First-principles data

formula	system	functional	remark	result
•C≡C3 dangling-bond defect centered on a top-layer Si site near the SiO₂/4H-SiC{0001} interface (model 4)	0.9 Å into the 4H-SiC from interface 1, the Si face, (0001), of 4H-SiC against SiO2, total charge 0, reaction: C-H + H′2 → C-H′ + HH′	r2SCAN	one path at one site in one model; only H's modes are counted; the same calculation in HSE06 missed its lab check	ZPE correction to E_a,fwd with ordinary hydrogen (protium) -0.128 eV; zero-point vibrational energy (ZPVE) correction to the forward barrier height, deuterium case -0.091 eV; zero-point shift of the backward barrier, protium -0.129 eV; change in reverse barrier height due to zero-point energy, D case -0.091 eV; ZPE correction to the reaction energy (H) 0.000 eV; ΔZPE of reaction for D 0.000 eV
layered hexagonal (held flat) AlN with Mg on 16.7% of the cation sites and Ta on 8.33% of the cation sites	stress-free, one quasi-random Al36Mg8Ta4N48 cell	LDA	not checked against measurements	a lattice parameter 3.352 Å; lattice constant c 4.151 Å